the reaction Ti(cyclo[CCHCHCHCHCH])* → Ti* + cyclo[CCHCHCHCHCH]* on Al-terminated Al3Ti(110)
functional: harmonic transition-state theory on optB88-vdW//rev-vdW-DF2
remark: the same calculation in rev-vdW-DF2 missed its lab check on barriers; the saddle has no imaginary mode on a rigid slab; the program warned about an electronic state
log10 of the forward rate constant in s⁻¹ (200 °C): -6.1
log10 of the forward rate constant in s⁻¹ (300 °C): -2.7
log10 of the forward rate constant in s⁻¹ (400 °C): -0.2
log10 of the backward rate constant in s⁻¹ (300 °C, per site at unit coverages): 9.2

Langmuir–Hinshelwood step cyclo[C(CHCH2)CHCHCHCH](a) + O(a) → cyclo[C(CHCH)CHCHCHCH](a) + OH(a) over Rh(211)
functional: harmonic transition-state theory on r2SCAN+rVV10//rev-vdW-DF2
remark: the same calculation in rev-vdW-DF2 missed its lab check on barriers; the slab's lower magnetic state isn't used
log10 of the forward rate constant in s⁻¹ (200 °C, per site at unit coverages): 2.4
log10 of the forward rate constant in s⁻¹ (300 °C, per site at unit coverages): 4.2
log10 of the forward rate constant in s⁻¹ (400 °C, per site at unit coverages): 5.4
log10 of the backward rate constant in s⁻¹ (300 °C, per site at unit coverages): 4.4

reaction Co(Cp)* + H* → Co* + CpH* on Si-terminated CoSi2(111)
functional: harmonic transition-state theory on rev-vdW-DF2
remark: this method missed its lab check on barriers; the saddle is only one stage's, and another may be higher; DFT didn't follow the whole path
log10 of the forward rate constant in s⁻¹ (200 °C, per site at unit coverages): -8.2
log10 of the forward rate constant in s⁻¹ (300 °C, per site at unit coverages): -4.6
log10 of the forward rate constant in s⁻¹ (400 °C, per site at unit coverages): -2.1
log10 of the backward rate constant in s⁻¹ (300 °C, per site at unit coverages): 6.2

surface reaction Ti(NH2)Br3_ads → TiBr3_ads + NH2_ads at the N/Ti-terminated (100) surface of TiN
functional: harmonic transition-state theory on optB88-vdW//rev-vdW-DF2
remark: the same calculation in rev-vdW-DF2 missed its lab check on barriers
log10 of the forward rate constant in s⁻¹ (200 °C): -4.1
log10 of the forward rate constant in s⁻¹ (300 °C): -0.9
log10 of the forward rate constant in s⁻¹ (400 °C): 1.3
log10 of the backward rate constant in s⁻¹ (300 °C, per site at unit coverages): 10.9

CH2CC + O → CHCC + OH reaction with all species adsorbed on Mo(110)
functional: harmonic transition-state theory on RPBE//rev-vdW-DF2
log10 of the forward rate constant in s⁻¹ (200 °C, per site at unit coverages): -2.8
log10 of the forward rate constant in s⁻¹ (300 °C, per site at unit coverages): -0.1
log10 of the forward rate constant in s⁻¹ (400 °C, per site at unit coverages): 1.8
log10 of the backward rate constant in s⁻¹ (300 °C, per site at unit coverages): 7.6

reaction Ru(EtCp)* + O* → Ru(cyclo[C(CH2CH2)CHCHCHCH])* + OH* on Ru(10-11)
functional: harmonic transition-state theory on rev-vdW-DF2
remark: this method missed its lab check on barriers
log10 of the forward rate constant in s⁻¹ (200 °C, per site at unit coverages): -2.9
log10 of the forward rate constant in s⁻¹ (300 °C, per site at unit coverages): -0.3
log10 of the forward rate constant in s⁻¹ (400 °C, per site at unit coverages): 1.5
log10 of the backward rate constant in s⁻¹ (300 °C, per site at unit coverages): 3.1

the reaction SiI3OH* → SiI2OH* + I* on Si-terminated hexagonal MoSi2(10-11)
functional: harmonic transition-state theory on RPBE//rev-vdW-DF2
remark: the reactant is unbound in this method, so this means little
log10 of the forward rate constant in s⁻¹ (200 °C): 2.8
log10 of the forward rate constant in s⁻¹ (300 °C): 4.5
log10 of the forward rate constant in s⁻¹ (400 °C): 5.7

reaction cyclo[CH2CHCHCHCHCH]* → C6H6* + H* on Si-terminated Mo5Si3(110)
functional: harmonic transition-state theory on RPBE//rev-vdW-DF2
log10 of the forward rate constant in s⁻¹ (200 °C): 6.1
log10 of the forward rate constant in s⁻¹ (300 °C): 7.4
log10 of the forward rate constant in s⁻¹ (400 °C): 8.3
log10 of the backward rate constant in s⁻¹ (300 °C, per site at unit coverages): 5.5